Computed values

1. Co3NiSi8 [No. 12], biaxially strained by -1% in the (001) plane: MACE-MPA-0 (machine-learned potential) E_strain 2.022 meV per atom, direction-averaged in-plane stress σ_ip (positive for tension) -2.511 GPa